r2SCAN meta-GGA run on VTaO4 [Pmma] finished: net magnetization = 0.3 μ_B/atom
PBE+D3(BJ) run on NbSnSe2Te2 [P2/m], sheet, 2 layers finished: avg. NN distance r_NN = 2.671 Å, thickness between the outermost atoms = 9.788 Å, mean interlayer distance = 6.237 Å
DFT (PBE) run on NbVN2(11-20) surface [P3m1], film 9.3 angstroms in thickness finished: avg. NN distance r_NN = 1.899 Å, height difference between the highest and lowest nuclei in the film = 7.932 Å, minimum atomic pair distance r_min = 1.829 Å
DFT (PBE) run on ordered Sn0.25Si0.75 [P3m1] finished: volume per atom = 24 Å³/atom